First-principles data

NbTaO5 [No. 10], +1.12% shear strain between [010] and [100] by HSE06@PBE (remark: doubtful: the cells may differ in a second way, such as a distortion that only some of them made, so their differences needn't come from the stated change) => calculated band gap Eg 3.70 eV
ordered AlP0.875As0.125 [No. 160], +0.75% biaxial strain in the (0001) plane by DFT (PBE) => average volume per atom 21.4 Å³ per atom
AlBNP [No. 160] by DFT-LDA => D(E) averaged from about 0.2 eV below to about 0.2 eV above EF 0.160 states/eV per atom
ordered InP0.5As0.5 [No. 115], +6.75% shear strain between [001] and [100] by GW (G0W0 from PBE) => calculated band gap Eg 0.00 eV
In4PAsSb2 [No. 160], +2% biaxial strain in the (0001) plane by SevenNet-0 (machine-learned potential) => energy difference ΔE with respect to the unstrained lattice 4.555 meV atom⁻¹, average in-plane normal stress (+ tensile, − compressive) 1.138 GPa
ordered Ga0.5Al0.5As [No. 164] by DFT (r2SCAN) (remark: doubtful) => lowest optical-branch frequency at the BZ center (negative for an imaginary mode) 73.96 cm^-1
Nb3NaK2O9 [No. 156] by DFT (PBE) => average volume per atom 13.1 Å³ per atom
lanthanum tantalate [No. 36], +3.6% biaxial strain in the (001) plane, other dimensions held by PBE+rVV10L => calculated smallest valence-to-conduction band gap at the same k-point 3.516 eV